First-principles data

Formula  Case  Method  Remark  Result  experimental value
Pbca ZnSb(010) on R-3m RbTbS2(10-14)  -  r2SCAN+rVV10 with HSE06 band edges  4f levels left out  valence band offset (film relative to the substrate) 1.90 eV  -
AlInAs2 (001) [zincblende (100)]/cubic GeTe (100) interface  -  r2SCAN+rVV10 with HSE06 band edges  -  valence band offset (film relative to the substrate) -1.01 eV; conduction band offset (film relative to the substrate) 0.11 eV  -
SrPd5 (11-21)/AlGaN2 (010) [wurtzite (10-10)]  -  r2SCAN+rVV10  -  minimum interfacial distance 2.08 angstrom; interfacial dipole energy -0.82 eV  -
CdSiAs2 (110)/CdGeAs2 (110) interface, lattice match 3  -  r2SCAN+rVV10 with dielectric-dependent hybrid r2SCAN band edges  this method missed its lab check  valence band offset (film relative to the substrate) -0.29 eV; conduction band offset (film relative to the substrate) 0.80 eV  -
Ti3Se4 (10-10)/Ga7Te10 (01-12)  -  r2SCAN+rVV10  this method failed a lab check: work of separation  interfacial work of separation 1.05 J/m2  -
R-3m RbHoO2(10-14) on R-3m BaTiF6(10-10)  -  r2SCAN+rVV10 with HSE06 band edges  4f levels left out  valence band offset (film relative to the substrate) 5.22 eV; conduction band offset (film relative to the substrate) 3.65 eV  -
P4/mmm CoPt(100) on C2/c Bi2Se3O10(100)  -  r2SCAN+rVV10  this method failed a lab check: work of separation  interfacial work of separation 1.88 J/m2  -
RuP2 (101)/cubic CdS (100) interface  -  r2SCAN+rVV10 with HSE06 band edges  -  valence band offset (film relative to the substrate) 1.10 eV; conduction band offset (film relative to the substrate) 0.03 eV  -
BeSi on amorphous ZrO2  -  r2SCAN  a learned potential made the glass  separated-electrode WF 4.132 eV; unrelaxed interfacial separation energy per unit area 3.333 J/m2  -
Al (001)–Al2O3 (0001) (corundum type) interface  -  r2SCAN+rVV10  this method failed a lab check: a work of adhesion's change between two substrates  interfacial work of separation 0.91 J/m2; W_adh (upper limit 2 × metal surface energy) 0.91 J/m2; wetting angle 104 degrees  Al on Al2O3 (α): work of adhesion = 0.9 J/m² (single crystal, liquid metal, approximate value)
MgSiAs2 (110)/CdSiAs2 (110) interface  -  HSE06  not checked against measurements  valence band offset (film relative to the substrate) -0.35 eV; conduction band offset (film relative to the substrate) -0.06 eV  -
CuBS2 (103)/BaAgSb (0001) interface  -  r2SCAN+rVV10 with HSE06 band edges  -  valence band offset (film relative to the substrate) -2.09 eV; conduction band offset (film relative to the substrate) 0.30 eV  -
Al(001) contact on Ge(001) with interfacial Ge replaced by In  2D concentration of 1.55×10¹⁴ atoms per cm²  HSE06  an idealized interface; the same calculation in r2SCAN failed its lab check  energy of the substitutional solute deep inside the Ge region, relative to the primary interface site 0.93 eV; energy at the substitutional site in the third Ge atomic layer relative to the main interface site 0.52 eV; substitutional impurity energy in the second atomic plane of germanium, referenced to the principal interface site 0.00 eV  -
In0.3125Al0.3125Ga0.375As0.3125P0.6875–Zn0.6875Mg0.3125S0.1875Se0.8125 heterointerface grown on Ge(110)  -  HSE06 + SOC  -  valence band offset (first layer relative to the second layer) 0.915 eV; calculated bandgap of the first layer 2.033 eV; calculated bandgap of the second layer 2.725 eV  -
amorphous Hf0.8Al0.2O1.9 on top of GaAs  -  r2SCAN  a learned potential made the glass; this method failed its lab check  dielectric film density 7.823 g/cc; insulator ε∞ 3.777  -
V2O5 (001)/cubic ZrO2 (111)  -  r2SCAN+rVV10  -  interfacial work of separation 0.46 J/m2; minimum interfacial distance 2.34 angstrom; interfacial dipole energy 0.14 eV  -
P3121 GeO2(10-10) on I4/mmm Rb2HgO2(110)  -  r2SCAN+rVV10 with HSE06 band edges  -  valence band offset (film relative to the substrate) -1.66 eV; conduction band offset (film relative to the substrate) 0.38 eV  -
LaY0.75Al0.25O3–LaIn0.75Sc0.25O3 heterointerface grown on LaIn0.75Sc0.25O3(001)  -  a dielectric-dependent hybrid + SOC  -  valence band offset (first layer relative to the second layer) -0.096 eV; calculated bandgap of the first layer 6.608 eV; calculated bandgap of the second layer 5.433 eV  -
Pm (0001)/trigonal Si3N4 (10-10)  -  r2SCAN+rVV10 with HSE06 band edges  this method failed a lab check: a barrier's change between two metals on one substrate; 4f levels left out  barrier height ΦBn 3.28 eV; barrier height ΦBp 2.86 eV  -
SiO2/Si(001):Sb_Si, interface site, graded model  2D concentration of 1.69×10¹⁴ atoms per cm²  HSE06  a nearly equal site gives another shift; an idealized interface; this method failed its lab check  energy change on moving the impurity from bulk silicon to the interface 0.07 eV  -
amorphous Sr0.2Be0.8O on top of 4H-SiC  -  r2SCAN with hybrid band edges  a learned potential made the glass; this method failed a lab check: barrier for electrons  electron barrier height 1.294 eV  -
PtSn2 in contact with AlGaAs2 (110)  -  r2SCAN with HSE06 band edges  this method failed its lab check  barrier height ΦBn 0.99 eV; barrier height ΦBp 0.75 eV  -
Cu2GeSe3 (010)/TiNb3O6 (10-11)  -  r2SCAN+rVV10  -  interfacial work of separation 0.90 J/m2; minimum interfacial distance 1.86 angstrom; interfacial dipole energy 0.89 eV  -
P-4m2 Ga2AsP(100) [zincblende (110)] on P-4m2 InGaP2(100) [zincblende (110)]  -  r2SCAN+rVV10  -  interfacial work of separation 1.94 J/m2; minimum distance across the interface 2.36 angstrom; dipole at the interface -0.12 eV  -